First-principles data

- rhombohedral Bi2Se3 in R-3m, I on Se's site, on the 6c site with 3 Bi neighbours at a mean 2.85 Å: HSE06 r_min(I–Bi), charge state q = +1 3.18 Å, iodine displacement from the lattice site in the +1 charge state 0.23 Å